- clean TiN(100), W(CO)6 adsorbed on a full inhibitor layer of aniline (bound by aniline → C6H6N* + ½ H2; 4.5 per nm²), 1.78 nm² surface unit cell: r2SCAN+rVV10 (remark: not checked against measurements; its electronic state is in doubt) molecular adsorption energy (negative if bound) -0.32 eV
- clean (110) surface of tungsten, HfCl4 adsorbed on a full inhibitor layer of CF3C2H4SH (bound by CF3C2H4SH → C3H4SF3* + ½ H2; 6.1 per nm²), less one molecule per cell,, 1.48 nm² surface unit cell: optB88-vdW//r2SCAN+rVV10 (remark: not checked against measurements; the reference layer relaxed to a lower form) molecular adsorption energy (negative if bound) -0.51 eV
- amorphous HfO2 with 6.7 OH per nm², tetrakis(dimethylamido)hafnium adsorbed on a full inhibitor layer of p-toluidine (bound by toluidine + OH* → C7H8N* + H2O; 4.2 per nm²), less one molecule per cell,, 1.19 nm² cell: ωB97M-V//r2SCAN+rVV10 (remark: not checked against measurements; one patch of a glass that a learned potential made) molecular adsorption energy (negative if bound) -1.12 eV
- amorphous SiO2 with 4.1 OH/nm², tris(cyclopentadienyl)lanthanum adsorbed on a full inhibitor layer of (dimethylamino)trimethylsilane (bound by SiMe3(NMe2) + H* → SiC3H9* + C2H7N; 2.8 per nm²), less one molecule per cell,, 1.45 nm² surface unit cell: ωB97M-V//r2SCAN+rVV10 (remark: not checked against measurements; one patch of a glass that a learned potential made; the slab has a lower form) molecular adsorption energy (negative if bound) -1.20 eV
- clean (111) surface of copper, (1-ethyl-1,4-cyclohexadiene)(ethylbenzene)ruthenium adsorbed on a full inhibitor layer of 3-hexyne (bound by hexyne → C6H9* + ½ H2; 2.7 per nm²), 1.48 nm² surface unit cell: rev-vdW-DF2//r2SCAN+rVV10 (remark: not checked against measurements) molecular adsorption energy (negative if bound) -0.61 eV
- clean (0001) surface of ruthenium, bis(ethylcyclopentadienyl)ruthenium adsorbed on a full inhibitor layer of (3-aminopropyl)triethoxysilane (bound by APTES → SiC9H22NO3* + ½ H2; 1.3 per nm²), 1.57 nm² surface unit cell: optB88-vdW//r2SCAN+rVV10 (remark: not checked against measurements) molecular adsorption energy (negative if bound) -1.17 eV